Calculated properties

A F_O center in a sheet of Pb₂CdO₂I₂ (1 in 10) was studied in r2SCAN+rVV10, where its work function equals 2.84 eV. Within SOGGA, a (100) film of YbCu₂Si₂ (about 8 Å thick, with Ag for the outermost Cu) is found to have a work function of 4.29 eV.